| formula | symmetry | system | functional | remark | result |
|---|---|---|---|---|---|
| α-cristobalite SiO2(101) with 4.9 single silanols per nm² | - | band of the C-C stretch of CH bonded to two C and Hf (mixed with the bend of CH bonded to two C and Hf; the higher in wavenumber of 2 such; 4 modes per cell) at the reacting site after the step O-H* + HfCp2Cl2 → O-Hf(C5H5)2Cl* + HCl, 1.6 nm² cell | r2SCAN+rVV10 | such values missed their lab check in r2SCAN+rVV10; the product may have lower forms | mean harmonic wavenumber weighted by IR intensity 1395 cm-1; harmonic frequency with H replaced by D 1365 cm-1 |
| amorphous InGaZnO4 with a surface OH density of 6.9 nm⁻² | - | loss peak (mostly the antisymmetric C-H stretch of CH3 bonded to Si) in the infrared difference spectrum (after less before, reacting groups only, field normal to the surface, 20 cm-1 line width) of the step O-H* + O-SiMe2(NMe2)* → (O)2SiMe2* + HNMe2 (earlier: SiMe2(NMe2)2 binds at O-H and loses NMe2 as HNMe2), simulation cell of 1.2 nm² | r2SCAN+rVV10 | such values missed their lab check in r2SCAN+rVV10; one small patch, and a learned potential made the glass; the product may have lower forms | harmonic vibrational wavenumber ν̃ 3087 cm-1 |
| hydroxylated m-HfO2(001) surface at a bridging OH coverage of 7.6 nm⁻² | - | band of the antisymmetric Hf-O stretch of OH bonded to two Hf (4 modes per cell) at the reacting site after the step O-H* + MoO2Cl2 → O-MoO2Cl* + HCl, simulation cell of 1.1 nm² | DFT (PBEsol) | such values missed their lab check in r2SCAN+rVV10; the product may have lower forms; less sure, as it couples to atoms that were held | mean harmonic wavenumber weighted by IR intensity 508 cm-1 |
| H-passivated Si(100)-2×1 surface made up of H–Si–Si–H dimers | - | band of the C-C stretch of CH bonded to two C (mixed with the bend of CH bonded to two C; the 2nd highest in wavenumber of 4 such; one mode per cell) at the reacting site after the step Si-H* + SiPh(OMe)3 → Si-SiPh(OMe)2* + MeOH, simulation cell of 1.2 nm² | r2SCAN+rVV10 | the product may have lower forms | harmonic vibrational wavenumber ν̃ 1361 cm-1 |
| a-Si3N4 with NH2 and NH surface densities of 4.3 and 4.3 nm⁻² | - | band of the umbrella of CH3 bonded to N (6 modes per cell) at the reacting site after the step N-H* + Hf(NMe2)4 → N-Hf(NMe2)3* + HNMe2, simulation cell of 1.2 nm² | rev-vdW-DF2 | such values missed their lab check in r2SCAN+rVV10; one small patch, and a learned potential made the glass; the product may have lower forms | mean harmonic wavenumber weighted by IR intensity 1401 cm-1 |
| NH2/OH/NH-terminated amorphous Si2N2O (1.7, 3.4 and 3.4 groups/nm², respectively) | - | band of the O-H stretch of OH bonded to Si (one mode per cell), simulation cell of 1.2 nm² | rev-vdW-DF2 | such values missed their lab check in r2SCAN+rVV10; one small patch, and a learned potential made the glass | harmonic vibrational wavenumber ν̃ 3668 cm-1 |
| 4H-SiC | P6_3mc | Be_Si, 4H polytype, charge -2, C3v symmetry, local vibrational mode: the 2nd highest of 3, mostly of atoms other than the defect's Be, in a phonon gap | RPBE at r2SCAN's lattice | its lab check passed, but had no case like this | ω_harm 665 cm-1 |
| uncovered GaN(10-10) | - | band of the rock of CH3 bonded to Si (the highest in wavenumber of 3 such; 3 modes per cell) at the reacting site after the step SiMe3(NMe2) → SiMe3* + NMe2*, simulation cell of 1.0 nm² | DFT (PBEsol) | the product may have lower forms | mean harmonic wavenumber weighted by IR intensity 808 cm-1 |